Simulation summary

When Mg2Pb3S5 (space group R-3m) (+1% uniaxial strain along [1-100]) is calculated with r2SCAN meta-GGA, the lowest optical-branch frequency at the BZ center (negative for an imaginary mode) is 36.31 cm⁻¹.

When Cd1 Hg4 S2 Se3 (space group R3m) is calculated with r2SCAN meta-GGA, the lowest optical-branch frequency at the BZ center (negative for an imaginary mode) is 16.26 cm⁻¹.

We ran PET-OMat-S (machine-learned potential) on Cu1 Pd3 (space group I4/mmm) and found that its lowest optical-branch frequency at the BZ center (negative for an imaginary mode) is 124.2 cm⁻¹.

We ran DFT (PBEsol) on Au1 In1 Sb2 (space group Cmmm) and found that its lowest optical-branch frequency at the BZ center (negative for an imaginary mode) is 56.33 cm⁻¹.